Calculated properties

We ran transition-state theory on ωB97M-V//PBE0-D3(BJ) on the gas-phase reaction Ti(NHtBu)4 → Ti(NH2)(NHtBu)3 + Me2C=CH2 (remark: not checked against measurements) and found that its log10 of the high-pressure rate constant in s⁻¹ (200 °C) is -17.3, its log10 of the high-pressure rate constant in s⁻¹ (300 °C) is -12.0 and its log10 of the high-pressure rate constant in s⁻¹ (400 °C) is -8.2.
We ran transition-state theory on PBE0-D3(BJ) on the gas-phase reaction W(NEt2)6 → W(NHEt)(NEt2)5 + C2H4 (remark: not checked against measurements) and found that its log10 of the high-pressure rate constant in s⁻¹ (200 °C) is -16.7, its log10 of the high-pressure rate constant in s⁻¹ (300 °C) is -11.3 and its log10 of the high-pressure rate constant in s⁻¹ (400 °C) is -7.5.
We ran transition-state theory on ωB97M(2)//PBE0-D3(BJ) on the gas-phase reaction LiEt → LiH + C2H4 (remark: not checked against measurements; the saddle lies below the separated products) and found that its log10 of the high-pressure rate constant in s⁻¹ (200 °C) is 3.6, its log10 of the high-pressure rate constant in s⁻¹ (300 °C) is 5.2 and its log10 of the high-pressure rate constant in s⁻¹ (400 °C) is 6.4.
When the gas-phase reaction GaEt3 → GaHEt2 + C2H4 is calculated with transition-state theory on r2SCAN-D4//PBE0-D3(BJ) (remark: not checked against measurements), the log10 of the high-pressure rate constant in s⁻¹ (200 °C) is -1.5, the log10 of the high-pressure rate constant in s⁻¹ (300 °C) is 1.0 and the log10 of the high-pressure rate constant in s⁻¹ (400 °C) is 2.8.
When the gas-phase reaction PH2(OSiMe3) → PH + SiMe3(OH) is calculated with transition-state theory on CCSD(T)//PBE0-D3(BJ) (remark: not checked against measurements; the products need a change of spin), the log10 of the high-pressure rate constant in s⁻¹ (200 °C) is -16.8, the log10 of the high-pressure rate constant in s⁻¹ (300 °C) is -11.5 and the log10 of the high-pressure rate constant in s⁻¹ (400 °C) is -7.7.
We ran transition-state theory on ωB97M(2)//ωB97M-V on the gas-phase reaction Hf(NiPr2)4 → HfH(NiPr2)3 + iPrN=CMe2 (remark: not checked against measurements) and found that its log10 of the high-pressure rate constant in s⁻¹ (200 °C) is -5.6, its log10 of the high-pressure rate constant in s⁻¹ (300 °C) is -2.4 and its log10 of the high-pressure rate constant in s⁻¹ (400 °C) is -0.1.
We ran transition-state theory on ωB97M-V//PBE0-D3(BJ) on the gas-phase reaction TeH(NEtMe) → Te + HNEtMe (remark: not checked against measurements; the products need a change of spin) and found that its log10 of the high-pressure rate constant in s⁻¹ (200 °C) is -2.7, its log10 of the high-pressure rate constant in s⁻¹ (300 °C) is 0.1 and its log10 of the high-pressure rate constant in s⁻¹ (400 °C) is 2.0.
We ran transition-state theory on r2SCAN-D4//PBE0-D3(BJ) on the gas-phase reaction Si(tBu)(OMe)3 → SiH(OMe)3 + Me2C=CH2 (remark: not checked against measurements) and found that its log10 of the high-pressure rate constant in s⁻¹ (200 °C) is -23.0, its log10 of the high-pressure rate constant in s⁻¹ (300 °C) is -16.8 and its log10 of the high-pressure rate constant in s⁻¹ (400 °C) is -12.4.